DFT results

SCAN run on Rh4Sc3YTe4 (space group P-43m) (remark: doubtful: it includes the strain energy of another functional's geometry) finished: mixing enthalpy with respect to F-43m ScRhTe and F-43m YRhTe = 8.131 meV/atom